Computed values

According to HSE06 hybrid DFT, MgSn$_2$S$_2$Se in Immm has a mean atomic volume of 23.3 Å^3/atom.

According to MVS, RbPbSbCl$_6$ in P312 has a calculated E$_g$^dir of 3.613 eV.